Calculations on Zn-on-Al substitutional defect near the amorphous Al<sub>2</sub>O<sub>3</sub>/amorphous InGa<sub>3</sub>Zn<sub>2</sub>O<sub>8</sub> heterointerface (within a-Al<sub>2</sub>O<sub>3</sub>, 4.8 Å beyond interface 2, first shell of 5 O) with TASK (remark: one site in one model; shallow levels aren't counted; a stable charge may be missing) yield a stable charge across the gap of amorphous InGa3Zn2O8 of -1 e.